formula & theory & remark & 0 K thermochemical threshold energy [eV] \\
\hline
gas-phase dissociative electron attachment e⁻ + GeCl3(OEt) → GeCl3 + OEt⁻ & B2GP-PLYP-D3(BJ)//ωB97X-D3(BJ) & not checked against measurements & 2.12 \\